non-crystalline In–Ga–Zn oxide with [In]:[Ga]:[Zn] = 1:3:2, O atom (bonded to 1 Ga and 2 Zn; 2.73 Å from the defect) at interstitial H (charge -1; as a hydroxyl; nearest metals Zn at 2.3 Å, Ga at 2.4 Å, Ga at 2.4 Å, In at 2.8 Å and In at 3.2 Å)
functional: HSE06 on r2SCAN geometries
remark: such values missed their lab check; a learned potential made the glass; metals trap two of the electrons, and in HSE06 such forms are almost never as stable as charge +1; includes a lasting rearrangement of the glass
¹⁷O C_Q: 4.62 MHz

a-InGaZnO4 cooled at a rate of 270 × 10¹² K/s, O atom (bonded to 2 In, 1 Ga and 1 Zn; 3.48 Å from the defect) at interstitial H (charge +1; as a hydroxyl; nearest metals In at 2.7 Å, Zn at 2.8 Å, In at 2.8 Å, In at 3.1 Å and In at 3.1 Å)
functional: HSE06 on r2SCAN geometries
remark: such values missed their lab check; a learned potential made the glass; includes a lasting rearrangement of the glass
¹⁷O C_Q: -3.12 MHz

non-crystalline In–Ga–Zn oxide with [In]:[Ga]:[Zn] = 2:1:1, O atom (bonded to 2 In and 1 Zn; 3.93 Å from the defect) at interstitial H (charge -1; as a hydroxyl; nearest metals In at 2.6 Å, In at 2.6 Å, Ga at 2.6 Å, In at 3.0 Å and In at 3.1 Å)
functional: HSE06 on r2SCAN geometries
remark: such values missed their lab check; a learned potential made the glass; it may ionize in a larger cell; metals trap two of the electrons, and in HSE06 such forms are almost never as stable as charge +1; includes a lasting rearrangement of the glass
¹⁷O C_Q: 3.81 MHz

amorphous In-Ga-Zn oxide (In:Ga:Zn = 3:2:1), O atom (bonded to 3 In and 1 Ga; 2.97 Å from the defect) at interstitial H (charge -1; as a hydroxyl; nearest metals Zn at 2.5 Å, Ga at 2.5 Å, In at 2.7 Å, In at 2.8 Å and Ga at 3.0 Å)
functional: LAK on r2SCAN geometries
remark: such values missed their lab check; a learned potential made the glass; metals trap two of the electrons, and in HSE06 such forms are almost never as stable as charge +1; the sign means little, as η is near 1
¹⁷O C_Q: -1.96 MHz